First-principles data

Q: What does r²SCAN+U give for HfGeVO6 in P42nm?
A: The V/N is 10.5 A^3/atom.

Q: What does DFT-r2SCAN give for Ni12Pd2Ge7 in P-6?
A: The V/N is 12.3 A^3/atom.

Q: What does DFT-r2SCAN give for Ce3AmO8 in R-3m?
A: The V/N is 13.3 A^3/atom.

Task: estimate the DFT-r2SCAN result for Co3VSe2S2 in Cmm2.
Answer: V/N 19.6 A^3/atom